Computed values

Task: estimate the transition-state theory on rev-vdW-DF2//r²SCAN+rVV10 result for the reaction HfCl4 → HfCl3* + Cl* at a full inhibitor layer of aniline (bound by aniline → C6H6N* + H*; 1.4 per nm²), less one molecule per cell, on amorphous SiO2 after drying, with exposed, strained Si and a free OH coverage of 1.4 per nm² (1.45 nm² cell, gas at 10 Pa) (remark: not checked against measurements; one patch of a glass that a learned potential made; the slab has a lower form; with estimated vibrations).
Answer: log10(net TOF / s⁻¹) at 150 °C, without competing reactions 3.4, log10(net TOF / s⁻¹) at 250 °C, without competing reactions 3.1 and log10(net TOF / s⁻¹) at 350 °C, without competing reactions 2.5

Q: What does transition-state theory on r²SCAN+rVV10 give for the reaction SiH4 → SiH3* + H* on clean Ru(0001) surface (1.01 nm² cell, gas at 10 Pa) (remark: this method missed its lab check on sticking probabilities; a lower, reacted state exists; an upper limit; no saddle was found; other bonds change too)?
A: The log10(net TOF / s⁻¹) at 150 °C, without competing reactions is 4.7, the log10(net TOF / s⁻¹) at 250 °C, without competing reactions is 4.6, the log10(net TOF / s⁻¹) at 350 °C, without competing reactions is 4.6 and the log10(net TOF / s⁻¹) at 450 °C, without competing reactions is 4.5.

Task: estimate the transition-state theory on ωB97M-V//r²SCAN+rVV10 result for the reaction [C5H7O2]* + HfCp2Me2 → Me* + [C5H7O2]Hf(C5H5)2Me (HfCp2Me2 = bis(cyclopentadienyl)dimethylhafnium) at a full inhibitor layer of acetylacetone (enol) (bound by Hacac + NH2* → C5H7O2* + NH3; 3.4 per nm²) on amorphous Si3N4 surface with 4.3 NH2 nm⁻² and 4.3 NH nm⁻² (1.16 nm² cell, gas at 10 Pa) (remark: not checked against measurements; from a constrained structure, not a true saddle; its edge-sharing tetrahedra may be unusually reactive; one patch of a glass that a learned potential made; the final products' energy is unknown; the slab has a lower form; with estimated vibrations).
Answer: log10(net TOF / s⁻¹) at 150 °C, without competing reactions -54.8, log10(net TOF / s⁻¹) at 250 °C, without competing reactions -44.9 and log10(net TOF / s⁻¹) at 350 °C, without competing reactions -38.2

Task: estimate the transition-state theory on r²SCAN+rVV10 result for the reaction PhCOOH → C7H5O2* + H* (by O-H scission; PhCOOH = benzoic acid) on amorphous Al2O3 with 7.2 OH per nm² (1.11 nm² cell, gas at 10 Pa) (remark: this method missed its lab check on sticking probabilities; includes a surface proton's move; one patch of a glass that a learned potential made; other bonds change too; the product can fall back, so it assumes a further step that takes 1 s; the slab has a lower form).
Answer: log10(net TOF / s⁻¹) at 150 °C, without competing reactions 0.2, log10(net TOF / s⁻¹) at 250 °C, without competing reactions 0.2, log10(net TOF / s⁻¹) at 350 °C, without competing reactions -1.3 and log10(net TOF / s⁻¹) at 450 °C, without competing reactions -3.1